First-principles data

DFT (LDA) run on SnTe2 [#194] (remark: without LO-TO splitting) finished: highest Γ-point phonon frequency = 138 cm^-1
v2-sregTM run on Si4GeSn3 [Cmm2], +1.5% biaxial strain in the (001) plane finished: mean density of states in a window of roughly ±0.2 eV centred on EF = 0.021 states/eV per atom